Simulation summary

| formula | case | functional | remark | magnitude of the electrostatic potential step across a lone α-In2Se3-type In2S3 layer on this lattice [V] |
|---|---|---|---|---|
| monolayer HfSe2 on a polar monolayer of α-In2Se3-type In2S3 | 1×1 on 1×1 cells, the polar layer strained to fit | r2SCAN+rVV10 | not checked against measurements | 1.683 |